Calculations on Au5Zn3 (space group P4/mmm) (at 20 GPa) with r2SCAN+D3(BJ)+SOC yield a near-Fermi-level density of states (DOS, window half-width ≈ 0.2 eV) of 0.212 states/eV per atom.
With SevenNet-0 (machine-learned potential), we obtain for Sc6Sn2S (space group No. 164) an incompressibility of 77 GPa.
Calculations on C2H9N5S7 (space group No. 2) with DFT (r2SCAN) (remark: doubtful) yield an average electron effective mass of 3.03 m_0.
With DFT-LDA, we obtain for PuTl3 (space group No. 221) (+3% biaxial strain in the (111) plane) a cell volume per atom of 25.7 A^3/atom.
With HSE06@PBE, we obtain for SnSi7 (space group No. 121) a calculated bandgap energy of 0.99 eV.
Calculations on Fe2S3 (space group No. 11) with DFT (PBEsol) yield a near-Fermi-level density of states (DOS, window half-width ≈ 0.2 eV) of 0.698 states/eV per atom, a spin polarization near the Fermi level of -6.73 %, a largest single-site spin moment (m_max) of 0.200 μ_B and a relative energy vs. the C2/m polymorph of -162.2 meV per atom.
With DFT (PBEsol), we obtain for PbSrPBr (space group No. 160) an incompressibility of 27 GPa.
Calculations on BaPbTa2S6 (space group No. 123) with DFT (PBEsol) yield an incompressibility of 101 GPa.
With MGGAC, we obtain for Fe4IrAl5 (space group P4/mmm) (-0.8% biaxial strain in the (001) plane) a magnetic moment per atom of 0.71 μB/atom.
Calculations on ZnGa2GeO6 (space group P-3m1) with HSE06+D3(BJ) yield a calculated direct band gap of 0.910 eV.
With DFT (PBEsol), we obtain for β1-Cu3Al (+1% uniaxial strain along [111]) a cell volume per atom of 12.2 A^3/atom.
With DFT (r2SCAN), we obtain for CaHgGe (space group No. 129) a reflectance at 589 nm of 58.95 %, an optical extinction coefficient at a wavelength of 589 nm of 3.641, an index of refraction at 193 nm of 1.022 and an optical extinction coefficient at a wavelength of 193 nm of 1.677.
With DFT (PBEsol), we obtain for B4P2AsSb (space group No. 156) a ΔHf of -0.01 eV/atom.
Calculations on Pb3SnMgTe5 (space group No. 160) (-1% uniaxial strain along [11-20]) with DFT (PBEsol) yield a reciprocal of the direction-averaged inverse hole effective mass of 0.115 m_0, an energy difference ΔE with respect to the unstrained lattice of 0.491 meV per atom and a tension-positive uniaxial stress of -0.499 GPa.
Calculations on Ca2LaInS4 (space group No. 10) (+2.4% biaxial strain in the (001) plane) with PET-OMat-S (machine-learned potential) yield an energy difference ΔE with respect to the unstrained lattice of 6.819 meV per atom and an average in-plane stress (tensile positive) of 1.730 GPa.
Calculations on ZrSnS2Se2 (space group No. 12) with vdW-DF3-opt2 yield a calculated bandgap energy of 0.00 eV.
With SevenNet-l3i5 (machine-learned potential), we obtain for SrSnP2O8 (space group C2/m) a ΔHf of -2.36 eV/atom.
Calculations on Pt4Ag3Sn (space group No. 139) with DFT (PBEsol) (remark: without LO-TO splitting) yield a maximum zone-center phonon frequency (no LO-TO splitting) of 193 cm⁻¹.
With DFT (r2SCAN), we obtain for ScPt5As (space group No. 123) a crystal density of 15.98 g/cc, an average nearest-neighbor distance of 2.616 angstrom, an a-axis lattice constant of 4.017 angstrom, a unit-cell parameter c of 7.052 angstrom and an average distance from the Sc site to its 12 nearest neighbors of 2.826 angstrom.
With DFT-LDA, we obtain for Zr3Rh4Ni (space group No. 123) (remark: doubtful: it includes the strain energy of another functional's geometry) a ΔHf of -0.59 eV/atom.
Calculations on C4H4N8O2 (space group No. 14) (at 4.5 GPa) with HSE06+D3(BJ) yield a calculated bandgap energy of 3.26 eV.
With mTASK, we obtain for Cu3AgAl4O8 (space group No. 166) a reciprocal of the direction-averaged inverse hole effective mass of 1.033 m_0.
With evGW0@r2SCAN, we obtain for NiAs-type BeSe (at 4 GPa) a calculated bandgap energy of 1.07 eV. Experiment gives BeSe (F-43m) at ambient pressure a band gap of 4.2 eV.
Calculations on NaAgGaBO4 (space group No. 82) with DFT (r2SCAN) yield a calculated direct band gap of 2.738 eV.